{"compound": "amorphous oxide of indium, gallium and tin, metal atomic ratio 4:1:1", "method": "r²SCAN", "remark": "a learned potential made the glass; not checked against measurements", "population of 5-fold Sn sites as a share of all Sn [%]": 12, "population of 6-fold Sn sites as a share of all Sn [%]": 85, "population of 7-fold Sn sites as a share of all Sn [%]": 3}